Task: estimate the LAK on r2SCAN geometries result for cubic BN (F-43m) doped with Ge on 6.25% of the B sites (5.3×10²¹ cm⁻³) (periodic dopants in the neutral charge state, lattice vectors of the r2SCAN-relaxed undoped host, spin-orbit effects omitted) (remark: the same calculation in HSE06 missed its lab check).
Answer: theoretical E_g(doped) − E_g(undoped), taken between host-like band edges -0.363 eV

Task: estimate the rev-vdW-DF2 result for atomic Al adsorbed on Rh(211) precovered with 5.6 Al per nm² (1.78 nm² cell) (remark: this method missed its lab check on clean surfaces; the clean surface's cell may differ in width).
Answer: E_ads − E_ads(clean surface), positive if weaker 0.74 eV

Task: estimate the r2SCAN+rVV10 result for a free-standing (210) film of 8 cation layers cut from antipolar orthorhombic (Pbca) Hf0.5Zr0.5O2 (indexed on a 10.0 × 5.2 × 5.1 Å cell, Hf and Zr in alternate planes, with 6 H2O taken up on each face per 73 Å² cell) (remark: the same calculation in HSE06 missed its lab check; sensitive to the arrangement of H; the k-mesh can miss a band edge).
Answer: IP (bulk VBM, higher-vacuum-level side) 6.47 eV and bulk-based ionization potential (IP) of the surface with lower E_vac 6.31 eV

Q: What does DFT (r2SCAN) give for a substitutional Ca impurity at the Zr site paired with a substitutional C impurity at the O site (CaZr–CO) in monoclinic ZrO2 (P2_1/c) (charge +4, at a 3-fold site of O, C1 symmetry, local vibrational mode: the 4th highest of 4) (remark: its lab check passed, but had no case like this; may lie within the host's longitudinal optical band)?
A: The ω_harm is 834 cm⁻¹.

Q: What does rev-vdW-DF2 give for the reaction Cu(hfac)(cod)* → Cu(CF3C(O)CC(CF3)O)(cod)* + H* on Al-terminated θ-CuAl2(001) precovered with 21.9 Cu per nm² (1.83 nm² cell, cod: 1,5-cyclooctadiene, hfac: hexafluoroacetylacetonate) (remark: this method missed its lab check on clean surfaces' barriers; the barrier may be far too high, as the path may not begin at the reactant's lowest pose; counts from the reactant's rearranged layer; the top may be too high, as its layer is in a higher form than the reactant's; the layer is metastable; the clean surface was searched harder than the layer; it binds differently on the clean surface)?
A: The change in transition-state energy from the clean surface, with both energies relative to the gas is 0.44 eV.

Task: estimate the r2SCAN+rVV10//rev-vdW-DF2 result for Mo((CH3)3CN)2Cl2 adsorbed on Mo(110) precovered with 14.3 Al per nm² (cell cross-section 1.75 nm^2) (remark: the same calculation in rev-vdW-DF2 missed its lab check on clean surfaces; an adsorbed state may be short-lived; it may split as it lands).
Answer: surface binding energy of the adsorbate, E_b (negative if bound) -2.97 eV

Q: What does r2SCAN ΔSCF on r2SCAN+rVV10 geometries give for an I atom (in I3Ti; bonded to Ti; one of 3 alike) of reacted TiI4 (split into ClI3Ti (with Cl from the slab, with no bond to the surface) and I (on Si)) on Cl/Si(100)-(2×1) (1 ML, one Cl per dimer atom) (θ = 0.85 nm⁻²) (remark: its lab check passed, but had no case like this; other products may be lower; less sure, as electrons probably drifted into a level that the hole pulls down)?
A: The I 3d5/2 BE (vs. E_vac of the adsorbate-free surface, one-point calibration to experiment) is 625.42 eV.

Task: estimate the PBEsol on HSE06 geometries result for an O vacancy (VO) in rutile TiO2 (P4_2/mnm) (charge 0, spin 1, about C1 symmetry, nucleus: O with 3 Ti at 1.87 to 2.00 Å, 9.32 Å from the atom with the most spin).
Answer: isotropic part of the ¹⁷O hyperfine tensor 2.44 MHz, anisotropic ¹⁷O hyperfine coupling constant b (A∥ = a + 2b) -1.13 MHz and integrated spin magnetization in the atom's Voronoi volume 0.013 electrons

Task: estimate the RPBE + harmonic transition-state theory on rescaled rev-vdW-DF2 geometries and vibrations result for outward diffusion of F at the N-terminated ε-TaN(10-11) surface (1.2 F atoms/nm², from its most stable site 2.15 to 4.3 Å deep to that up to 2.15 Å deep) (remark: not checked against measurements; the saddle leads to a state with a displaced host atom).
Answer: decimal logarithm of the rate constant k in reciprocal seconds at 200 °C -9.7, decimal logarithm of the rate constant k in reciprocal seconds at 300 °C -5.7 and decimal logarithm of the rate constant k in reciprocal seconds at 400 °C -2.9

Task: estimate the DFT (r2SCAN) result for an O atom (bonded to 3 In and 1 Zn; 3.19 Å from the defect) at an O vacancy with one H 2.5 Å away (charge -1; as H on metal; the missing O was bonded to 3 In and 1 Zn; the metals nearest to the vacant site are In at 1.6 Å, In at 1.8 Å, Zn at 2.7 Å, In at 2.7 Å and In at 3.3 Å) in amorphous In-Ga-Zn oxide (In:Ga:Zn = 5:1:3) (remark: such values missed their lab check; a learned potential made the glass; metals trap two of the electrons, and in HSE06 such forms are almost never as stable as charge +1).
Answer: ¹⁷O QCC (C_Q) 3.40 MHz and EFG tensor asymmetry 0.16

Task: estimate the rev-vdW-DF2 result for Si3H8 adsorbed on the CO-precovered (8.6 nm⁻²), Ni/Si-terminated NiSi(111) surface (cell cross-section 1.16 nm^2) (remark: this method missed its lab check on clean surfaces; the surface itself rearranges; an adsorbed state may be short-lived).
Answer: E_ads − E_ads(clean surface), positive if weaker 0.15 eV

Task: estimate the hybrid DFT (HSE06) result for a substitutional Ta impurity at the Hf site paired with a substitutional C impurity at the O site (TaHf–CO) in m-HfO2 (charge -2, spin 1/2, on the O site with 4 Hf at a mean 2.20 Å, about C1 symmetry, nucleus: Hf with 7 O at 2.05 to 2.27 Å, 3.4 Å from the atom with the most spin).
Answer: integrated spin magnetization in the atom's Voronoi volume 0.009 electrons and atomic d spin population ρ_d (PAW sphere) 0.008 electrons

Q: What does r2SCAN+rVV10 give for the etch step *RuF4 + *F → RuF5(g) (the Ru is an adatom, and takes F from the terrace) on Ru(10-10) with 4.4×10¹⁴ F/cm² on its terrace (0.92 nm^2 surface supercell) (remark: not checked against measurements; a structure isn't fully relaxed; other bonds change too; r2SCAN+rVV10's magnetism here may be an artefact; the open-shell product is less sure)?
A: The E_des(product) is 5.86 eV.

Task: estimate the r2SCAN-D4/SMD//B3LYP-D4 result for the aqueous oxidation of the Si-H bond of Si(SiH3)3-H (a cluster model of silicon) by H2O2 (1 further explicit water, etchant at 1 mol/L, multistep oxidation) (remark: this method missed its lab check).
Answer: effective activation Gibbs energy at 25 °C (maximum rise above the lowest preceding minimum, reactants included) 138.0 kJ/mol and per-bond log10 TST rate (rate in s⁻¹) for 1 M etchant at T = 25 °C -11.4

Q: What does r2SCAN on HSE06 geometries give for a substitutional S impurity at the C site paired with a substitutional Mg impurity at the Si site (SC–MgSi) in 4H-SiC (4H polytype, charge +1, spin 1/2, on the quasi-cubic site of C and the quasi-cubic site of Si, about C1 symmetry, nucleus: C with 3 Si at 1.85 to 1.87 Å and 1 Mg at 2.10 Å, with the most spin)?
A: The integrated spin magnetization in the atom's Voronoi volume is 0.405 electrons.

Task: estimate the PBEsol ΔSCF on r2SCAN+rVV10 geometries result for a Si atom (in C6H16NSi; bonded to 2 H and N, and to O of the surface) of reacted SiH3(NiPr2) (split into C6H16NSi (on O) and H (on Zn)) on hydroxylated wurtzite ZnO(0001), with 5.6 bridging OH per nm² (coverage 0.92 per nm²) (remark: not checked against measurements; the slab has an unscreened polarization field; other products may be lower).
Answer: Si 2p3/2 XPS chemical shift vs. the Si atom bonded to 3 H and N in the free SiH3(NiPr2) molecule -2.13 eV

Q: What does optB88-vdW//rev-vdW-DF2 give for SiH3N(CH3)2(ads) → N(CH3)2(ads) + SiH3(ads) on Si-terminated WSi2(112) (tetragonal phase) precovered with 4.8×10¹⁴ CH3 per cm² (cell cross-section 1.24 nm^2) (remark: the same calculation in rev-vdW-DF2 missed its lab check on clean surfaces' barriers; the layer rearranges into a higher form than its reference, and a lower one may exist)?
A: The barrier height from the adsorbed reactant to the transition state is 1.11 eV and the transition-state level on the energy profile, with the gas-phase reactant as zero is 0.68 eV.

Task: estimate the HSE06 on r2SCAN geometries result for an O atom (bonded to 2 In and 1 Ga at 1.90 to 2.17 Å) in a-InGaZnO (In:Ga:Zn = 1:2:1) (defect-free, melt-quenched sample 7) (remark: such values missed their lab check; a learned potential made the glass).
Answer: ¹⁷O QCC (C_Q) 5.21 MHz

Task: estimate the r2SCAN+rVV10 result for the reaction O-InMe2* + O3 → O-InMe(OOOMe)* (oxidant's insertion; following O-H* + InMe3 → O-InMe2* + CH4; the grafted In is bonded to one O and one OH of the surface) on hydroxylated bixbyite In2O3(111), OH_br density = 3.4 nm⁻² (br = bridging) (periodic surface cell, 1.78 nm²) (remark: not checked against measurements; a barrierless path may exist; one determinant describes ozone poorly; the saddle may be that of another motion).
Answer: energy of the transition state above the separated reactants -0.91 eV and reverse activation barrier with an intermediate as starting state 2.20 eV

Task: estimate the DFT (r2SCAN) result for a Ga atom (bonded to 5 O; 2.62 Å from the defect) at interstitial H (charge +1; as a hydroxyl; nearest metals Ga at 2.4 Å, Ga at 2.5 Å, Ga at 2.6 Å, Ga at 3.0 Å and Ga at 3.4 Å) in amorphous In-Ga-O with In:Ga = 1:5 (remark: such values missed their lab check; a learned potential made the glass).
Answer: ⁷¹Ga C_Q 12.0 MHz and EFG tensor asymmetry 0.49

Q: What does a collision-limit estimate on CCSD(T)//PBE0-D3(BJ) give for the gas-phase reaction Rh(C5Me5)(chd) → Rh(C5Me5) + chd (chd: 1,3-cyclohexadiene) (remark: not checked against measurements)?
A: The log10 k_∞ (s⁻¹), upper bound, 300 °C is -13.4.

Task: estimate the RPBE//r2SCAN+rVV10 result for the etch step (*O)SiF3 + F(g) → *O• + SiF4(g) (F• breaking the last Si-O back bond, from the Si side; once the site has reacted with 1 HF) on α-quartz SiO2(0001) with 9.7 F per nm² (1.44 nm² cell) (remark: not checked against measurements).
Answer: energy of adsorption before the reaction step (negative if bound) -0.01 eV, reaction energy from the separated reactants to the separated products -1.50 eV, final-state energy before desorption, relative to the separated reactants -1.28 eV and E_des(product) -0.22 eV

Q: What does HSE06 on r2SCAN+rVV10 geometries give for the tetragonal polymorph of ZrO2 (P42/nmc) with 6.25% of its cation sites taken by Ge and 6.25% by Ce (unstressed, disorder represented by a single Zr28Ge2Ce2O64 quasirandom cell) (remark: not checked against measurements)?
A: The HOMO energy relative to the polar Pca2_1 phase, anion-aligned is -0.10 eV and the CBO with respect to the polar Pca21 phase, aligned at the anions is 0.00 eV.

Q: What does r2SCAN+rVV10 give for a shorted capacitor of tetragonal (P4mm) BaTiO3 (001) on SrO-ended SrRuO3(001) and under TiN(001) (17 cation planes thick, ending in TiO2, cubic perovskite SrRuO3 and rock-salt TiN strained to fit the film, abrupt single-domain model, polarized away from the top interface, at the interface that the polarization points toward) (remark: not checked against measurements; the top electrode is strained by up to 6.1%)?
A: The interfacial Ti–O contact density (Ti in the film, O in the electrode) is 6.4 per nm², the minimum distance between Ti in the film and O in the electrode is 1.81 angstrom, the mean separation of film Ti and electrode O atoms in contact across the interface is 1.81 angstrom, the interfacial O–Sr contact density (O in the film, Sr in the electrode) is 25.4 per nm², the minimum distance between O in the film and Sr in the electrode is 2.84 angstrom and the mean separation of film O and electrode Sr atoms in contact across the interface is 2.84 angstrom.

Task: estimate the r2SCAN+rVV10//rev-vdW-DF2 result for dissociation of adsorbed CF into C* and F* on Pt(111) (remark: not checked against measurements).
Answer: reaction energy for separately adsorbed reactants and products 0.99 eV

Q: What does rev-vdW-DF2 give for SiH4 adsorbed on the Si-terminated TaSi2(10-12) surface precovered with 11.8 Si atoms/nm² (cell cross-section 1.53 nm^2)?
A: The net QTAIM charge on the adsorbate is -0.04 e, the work function change upon adsorption, ΔΦ is -0.03 eV and the top harmonic vibrational frequency of the adsorbed species is 2170 cm⁻¹.

Task: estimate the harmonic transition-state theory on rev-vdW-DF2 result for the surface reaction AlCl3(ads) → AlCl2(ads) + Cl(ads) on Al/Rh-terminated RhAl(110) with 15.8 Rh adatoms per nm² (cell cross-section 1.01 nm^2) (remark: this method missed its lab check on clean surfaces' barriers; may be too fast, as any rise to the separated fragments isn't counted).
Answer: log10 of the reactive sticking coefficient at 300 °C 0.0

Task: estimate the PBEsol on HSE06 geometries result for a substitutional Si impurity at the Al site paired with a substitutional Be impurity at the Al site (SiAl–BeAl) in w-AlN (charge +1, spin 1/2, about Cs symmetry, nucleus: Al with 4 N at 1.89 to 1.90 Å, 2.84 Å from the atom with the most spin).
Answer: ²⁷Al C_Q 1.44 MHz and integrated spin magnetization in the atom's Voronoi volume -0.002 electrons

Task: estimate the HSE06-D3(BJ) on r2SCAN+rVV10 geometries result for a bilayer of HfSSe (Se-Hf-S from the bottom) on ZrS2 sliding from AbC AbC to AbC BcA stacking (sites lettered from the bottom, anions in capitals, strained to a common lattice) (remark: not checked against measurements).
Answer: change in the electrostatic potential discontinuity, top-side minus bottom-side vacuum 19.3 mV and half the magnitude of the change in 2D out-of-plane polarization on switching 0.086 pC/m

Task: estimate the RPBE ΔSCF on r2SCAN+rVV10 geometries result for a C atom (bonded to 4 C) of intact adsorbed dicobalt hexacarbonyl tert-butylacetylene on bare Cu(111) (coverage 0.67 per nm²) (remark: its lab check passed, but had no case like this; partly dissociated, with a bond stretched by over 18%).
Answer: BE(C 1s) relative to the Fermi edge with single-line experimental calibration 284.68 eV

Q: What does binary-encounter-Bethe (BEB) theory on G0W0 levels//ωB97X-D3(BJ) give for gaseous CBrI2 (name: bromodiiodomethyl radical) (remark: not checked against measurements)?
A: The total electron-impact ionization cross section at 50 eV is 17.2 Å², the total electron-impact ionization cross section at 70 eV is 17.0 Å², the total electron-impact ionization cross section at 100 eV is 15.7 Å², the total electron-impact ionization cross section at 200 eV is 11.5 Å², the total electron-impact ionization cross section at 500 eV is 6.33 Å² and the total electron-impact ionization cross section at 1000 eV is 3.74 Å².

Task: estimate the ωB97M-V/C-PCM//B3LYP-D4 result for HF-mediated Ge–O cleavage of Ge(OH)3-OSiH3 in water (cluster model for the oxide of SiGe) (1 explicit waters beyond the reactants, c(etchant) = 1 mol/L, associative) (remark: this method missed its lab check).
Answer: complexation free energy at 25 °C (reactant complex minus separated reactants) 27.6 kJ/mol, relative Gibbs free energy of TS1 (Ge-F bond forming and 2 H transfers, 25 °C, separated reactants set to zero) 44.8 kJ/mol, free energy of the second transition state (2 hydrogen transfers) with respect to the isolated reactants at 25 °C 41.7 kJ/mol, ΔG of the second intermediate vs. separated reactants (adduct, 25 °C) 16.4 kJ/mol, G_rel of the 3rd TS (Ge-O bond-breaking step, T = 25 °C, zero at isolated reactants) 21.7 kJ/mol and Gibbs free energy of the product complex relative to the separated reactants at 25 °C 20.9 kJ/mol